Computed values

| Formula | System | Method | Remark | ⁷¹Ga NMR quadrupolar coupling parameter C_Q [MHz] | Asymmetry η_Q of the quadrupole coupling tensor |
|---|---|---|---|---|---|
| InGaZnO4 in the amorphous state | Ga atom (bonded to 5 O; 3.93 Å from the defect) at an O vacancy (charge 0; the missing O was bonded to 2 In and 1 Zn; nearest metals Zn at 1.7 Å, In at 1.8 Å, In at 2.2 Å, Zn at 2.7 Å and Zn at 3.1 Å) | DFT (r2SCAN) | such values missed their lab check; a learned potential made the glass | -16.1 | 0.58 |